compound & space group & case & theory & remark & result \\
\hline
antiferrodistortive O3SrTi & - & gold-on-titanium substitution, charge 0, spin 1/2, about C1 symmetry, nucleus: Au with 6 O at 1.98 to 2.15 Å, part of the defect and with the most spin & PBEsol on HSE06 geometries & this charge is never the stable one; some of the distortion may be the host's own & atomic spin population (Voronoi partitioning) 0.383 electrons \\
4H-CSi & - & beryllium-on-carbon substitution, 4H polytype, charge +1, spin 3/2, on the quasi-cubic site of C, about C3v symmetry, nucleus: Si with 3 C at 1.85 Å and 1 Be at 2.11 Å, 2.11 Å from the atom with the most spin & PBEsol on HSE06 geometries & this charge is never the stable one & atomic spin population (Voronoi partitioning) 0.208 electrons \\
C-type O3Y2 & - & fluorine-on-oxygen substitution paired with a vacant yttrium site, charge -1, spin 1/2, on the Y site with 6 O at a mean 2.28 Å, about C1 symmetry, nucleus: Y with 6 O at 2.23 to 2.32 Å, 2.3 Å from the atom with the most spin & DD-PBE0 on HSE06 geometries & this charge is never the stable one & atomic spin population (Voronoi partitioning) -0.006 electrons \\
baddeleyite-type HfO2 & - & magnesium-on-hafnium substitution paired with a scandium-on-hafnium substitution, charge 0, spin 1/2, about C1 symmetry, nucleus: Sc with 7 O at 2.10 to 2.28 Å, part of the defect, 2.28 Å from the atom with the most spin & PBEsol on HSE06 geometries & - & atomic spin population (Voronoi partitioning) -0.004 electrons \\
diamond cubic Si & Fd-3m & Au on Si's site next to interstitial Li, charge -1, spin 1/2, about C1 symmetry, nucleus: Si with 4 Si at 2.36 to 2.37 Å, 3.86 Å from the atom with the most spin & r2SCAN on HSE06 geometries & - & atomic spin population (Voronoi partitioning) 0.031 electrons \\
ordered Hf0.5Zr0.5O2 & No. 7 & nitrogen-on-oxygen substitution paired with a tungsten-on-hafnium substitution, polar orthorhombic phase, Hf and Zr in alternate (001) planes, charge -1, spin 1, on the O site with 2 Hf and 2 Zr at a mean 2.19 Å, about C1 symmetry, nucleus: Hf with 7 O at 2.05 to 2.27 Å, 3.53 Å from the atom with the most spin & HSE06 & - & atomic spin population (Voronoi partitioning) 0.003 electrons; Nd↑ − Nd↓ in the atom's PAW sphere 0.002 electrons \\
gallium nitride (GaN) & - & manganese-on-gallium substitution, charge +1, spin 3/2, about Cs symmetry, nucleus: Mn with 4 N at 1.87 to 1.91 Å, part of the defect and with the most spin & DD-PBE0 on HSE06 geometries & - & atomic spin population (Voronoi partitioning) 2.992 electrons \\
β-Si3N4 & P63/m & Tc on Si's site, charge 0, spin 1/2, about Cs symmetry, nucleus: Si with 4 N at 1.72 to 1.73 Å, 5.32 Å from the atom with the most spin, mean of 2 alike & PBEsol on HSE06 geometries & - & atomic spin population (Voronoi partitioning) 0.001 electrons \\
alpha-quartz O2Si & No. 154 & aluminum-on-silicon substitution paired with an interstitial lithium atom, charge +1, spin 1/2, about C1 symmetry, nucleus: Si with 4 O at 1.60 to 1.64 Å, 3.85 Å from the atom with the most spin & HSE06 & HSE06, which gave the structure, may spread the hole too far & atomic spin population (Voronoi partitioning) -0.001 electrons; local s-channel spin population (PAW-sphere projection) -0.001 electrons; spin-up minus spin-down p occupation in the atom's PAW sphere -0.001 electrons; Nd↑ − Nd↓ in the atom's PAW sphere 0.001 electrons \\
rutile SnO2 & P42/mnm & Ir on Sn's site, charge +1, spin 1, about D2h symmetry, nucleus: Sn with 6 O at 2.06 to 2.07 Å, 4.77 Å from the atom with the most spin, mean of 4 alike & PBEsol on HSE06 geometries & - & atomic spin population (Voronoi partitioning) 0.000 electrons \\
α-Al2O3 & - & hafnium-on-aluminum substitution paired with a zirconium-on-aluminum substitution, charge +1, spin 1/2, about C3 symmetry, nucleus: Zr with 6 O at 2.02 to 2.18 Å, part of the defect and with the most spin & HSE06 & - & atomic spin population (Voronoi partitioning) 0.442 electrons; local s-channel spin population (PAW-sphere projection) 0.038 electrons; spin-up minus spin-down p occupation in the atom's PAW sphere -0.002 electrons; Nd↑ − Nd↓ in the atom's PAW sphere 0.339 electrons; f-electron spin density integrated over the atomic PAW sphere 0.002 electrons \\
gallium phosphide (GaP) & - & magnesium-on-gallium substitution paired with a magnesium-on-gallium substitution, charge -1, spin 1/2, about C2v symmetry, nucleus: P with 2 Ga at 2.30 to 2.31 Å and 2 Mg at 2.49 to 2.50 Å, with the most spin & r2SCAN on HSE06 geometries & probably depends on the cell's size & atomic spin population (Voronoi partitioning) 0.250 electrons \\
rutile TiO2 & P42/mnm & F on O's site next to F on O's site, charge +1, spin 1/2, about C1 symmetry, nucleus: Ti with 6 O at 2.01 to 2.04 Å, with the most spin & HSE06 & this charge is never the stable one & atomic spin population (Voronoi partitioning) 0.715 electrons; local s-channel spin population (PAW-sphere projection) 0.006 electrons; spin-up minus spin-down p occupation in the atom's PAW sphere 0.006 electrons; Nd↑ − Nd↓ in the atom's PAW sphere 0.696 electrons \\
monoclinic O2Zr & - & chromium-on-zirconium substitution, charge +1, spin 1/2, about C1 symmetry, nucleus: Zr with 7 O at 2.06 to 2.31 Å, 3.33 Å from the atom with the most spin & PBEsol on HSE06 geometries & - & atomic spin population (Voronoi partitioning) 0.005 electrons \\
aluminum nitride (AlN) & - & beryllium-on-aluminum substitution paired with a germanium-on-aluminum substitution, charge -1, spin 1/2, about Cs symmetry, nucleus: Ge with 4 N at 1.95 to 2.00 Å, part of the defect and with the most spin & PBEsol on HSE06 geometries & this charge is never the stable one & atomic spin population (Voronoi partitioning) 0.224 electrons \\
zincblende Si0.5Ge0.5 & No. 216 & silver-on-silicon substitution, an ordered alloy, charge -2, spin 1/2, about C1 symmetry, nucleus: Ge with 3 Si at 2.37 to 2.39 Å and 1 Ag at 2.49 Å, with the most spin & DD-PBE0 on HSE06 geometries & - & atomic spin population (Voronoi partitioning) 0.221 electrons \\